Simulation summary

According to GGA-PBE, the (11-20) Ge1 N1 Na1 surface (P63mc, no. 186) (t_film = 7.8 Å) has a ⟨dNN⟩ of 2.086 Å, a film thickness (nucleus to nucleus) of 7.638 Å and a separation of the closest pair of atoms of 1.833 Å.

At the GGA-PBE level, the (11-20) ordered Mg0.5Zn0.5O surface (R-3m, no. 166) (t_film = 7.6 Å) shows an ionization energy of 4.80 eV.

At the GGA-PBE level, the point defect Au_Zn in ordered Mg0.75Zn0.25O (P3m1, no. 156) (1 in every 4 substituted) shows a theoretical largest Eg near the Fermi energy of 1.014 eV and a theoretical E_gap (HOMO-LUMO) of 0.000 eV.

At the GGA-PBEsol level, the point defect C_i[0] in Al4 Cu1 Ru1 (P4/mmm, no. 123) (relative to the pure elements, supercell of 24 atoms) shows a formation enthalpy of 1.00 eV.

According to GGA-PBEsol, the (10-10) surface of PdNiSi (P-62m) (5.3 Å film) has a ⟨dNN⟩ of 2.312 Å, a film thickness (nucleus to nucleus) of 3.916 Å and a separation of the closest pair of atoms of 2.267 Å.

At the GGA-PBEsol level, Co3Cu3Sn2 (Pmm2) shows a ΔHf of 0.04 eV per atom.

At the MS2 level, C3 Hf1 Nb1 Ta1 (Imm2, no. 44) shows a near-Fermi-level density of states (DOS, window half-width ≈ 0.4 eV) of 0.281 states/eV per atom.

According to PBE+D3(BJ), the (110) surface of 3C-SiC (F-43m) (10.8 Å film, hydrogen-capped) has an E_surf with the bulk solid and H2 molecules as reference states of 0.198 J/m².

According to GGA-PBE, the (10-10) Co1 Rh1 surface (R-3m, no. 166) (t_film = 4.6 Å) has a near-Fermi-level density of states (DOS, window half-width ≈ 0.2 eV) of 1.466 states/eV per atom, a spin polarisation near the Fermi level of -29.06 % and a maximum atom-resolved spin moment of 2.007 μB.

At the GGA-PBEsol level, dipotassium hexabromoosmate (K2OsBr6) (Fm-3m, no. 225) shows a near-Fermi-level density of states (DOS, window half-width ≈ 0.4 eV) of 0.454 states/eV per atom, a spin polarisation near the Fermi level of -63.31 % and a maximum atom-resolved spin moment of 1.395 μB.

According to GGA-PBEsol, the (110) rock-salt titanium(IV) carbide surface (t_film = 4.6 Å) has a near-Fermi-level density of states (DOS, window half-width ≈ 0.2 eV) of 0.511 states/eV per atom.

At the PBE+D3(BJ) level, a nanosheet of 3R-tungsten(IV) sulfide (R3m, no. 160) (1 layer thick) shows a me* of 0.31 m₀.